4H-SiC (11$\bar{2}$0) surface with the remaining sites H-covered, reaction B(CH3)3(g) → B(CH3)2* + CH3* (dissociative adsorption; B(CH3)2 goes to the C atom and CH3 to the Si atom) at two bonded surface atoms (bare Si and bare C), slab model with a 1.07 nm² lateral cell by r2SCAN+rVV10 → transition-state interatomic distance of the B–C bond made in the reaction 2.36 angstrom, transition-state interatomic distance of the C–Si bond made in the reaction 2.58 angstrom, TS bond length of the B–C bond that is cleaved 1.63 angstrom, lower bound on the TS imaginary frequency 131 1/cm
gaseous BMe(NH2)2, name: diamino(methyl)borane by ωB97M-V//ωB97X-D3(BJ) → ΔE for cation relaxation from the neutral equilibrium structure -0.11 eV
NF$_3$ on an amorphous InGaZnO$_4$ film surface with [OH] = 6.9 nm⁻², coverage 0.86 per nm², reacted: split into NOF (with O from the surface, unbound), F (on Ga and Zn) and F (on Ga), 2 F-N bonds opened by ωB97M-V//r2SCAN+rVV10 (remark: not checked against measurements; one small patch, and a learned potential made the glass; the surface is metastable, as it has a lower form; other products may be lower) → reactive adsorption energy relative to the gas-phase molecule (negative = exothermic) -4.61 eV
gaseous SnBr2, name: tin dibromide by B2GP-PLYP-D3(BJ)//ωB97X-D3(BJ) (remark: not checked against measurements) → vertical IP 9.65 eV, adiabatic ionization energy 9.49 eV, electron affinity (vertical) 1.43 eV, adiabatic EA 1.68 eV, vertical detachment energy (VDE) of the anion 1.78 eV